Task: estimate the DFT (r2SCAN) result for Sc-substituted wurtzite AlN (50% cation-site substitution) ((0001) epitaxial film, +1% biaxial strain, alloy modeled by one Al24Sc24N48 SQS) (remark: the same calculation in r2SCAN+rVV10 missed its lab check).
Answer: electromechanical coupling kt² 45.5 %

Task: estimate the DFT (PBEsol) result for Y-substituted wurtzite GaN (33.3% cation-site substitution) ((0001) epitaxial film, +1% biaxial strain, alloy modeled by one Ga32Y16N48 SQS) (remark: not checked against measurements).
Answer: electromechanical coupling kt² 13.4 %

Task: estimate the hybrid DFT (HSE06) result for wurtzite Al0.75Sc0.25N with Be on 6.25% of the cation sites and compensating vacancies on 2.08% of the N sites (stress-free, one quasi-random Al33Sc12Be3N47 cell) (remark: the same calculation in r2SCAN+rVV10 missed its lab check).
Answer: electromechanical coupling kt² 15.2 %

Task: estimate the DFT (PBEsol) result for La-substituted wurtzite Ga0.75Sc0.25N (8.33% cation-site substitution) (fully relaxed, single Ga32Sc12La4N48 SQS) (remark: not checked against measurements).
Answer: electromechanical coupling kt² 10.6 %

Task: estimate the r2SCAN+rVV10 result for wurtzite AlN with Y on 8.33% of the cation sites ((0001) film at 0% biaxial strain, one quasi-random Al44Y4N48 cell) (remark: this method missed its lab check).
Answer: electromechanical coupling kt² 8.9 %

Q: What does DFT (PBEsol) give for Li and P co-doped wurtzite AlN (8.33% and 8.33% of cation sites, respectively) (fully relaxed, single Al40Li4P4N48 SQS) (remark: the same calculation in r2SCAN+rVV10 missed its lab check)?
A: The electromechanical coupling kt² is 6.5 %.

Q: What does hybrid DFT (HSE06) give for hexagonal wurtzite AlN with a cation-site Zn fraction of 4.17% and an anion-site O fraction of 4.17% (fully relaxed, single Al46Zn2N46O2 SQS) (remark: the same calculation in r2SCAN+rVV10 missed its lab check)?
A: The electromechanical coupling kt² is 7.0 %.

Task: estimate the DFT-LDA result for wurtzite AlN with Zn on 16.7% of the cation sites and Si on 16.7% of the cation sites ((0001) film at +2% biaxial strain, one quasi-random Al32Zn8Si8N48 cell) (remark: the same calculation in r2SCAN+rVV10 missed its lab check).
Answer: electromechanical coupling kt² 8.8 %